Calculated properties

rev-vdW-DF2 run on AlCl3* on Al/Co-terminated CoAl(110) (remark: some starts fell apart, so it may be short-lived) finished: shortest bond from adsorbate Al to surface Co = 2.31 Å, shortest bond from adsorbate Al to surface Al = 3.11 Å, shortest bond from adsorbate Cl to surface Al = 2.69 Å, shortest bond from adsorbate Cl to surface Co = 2.38 Å, longest Al-Cl bond length within the adsorbate = 2.33 Å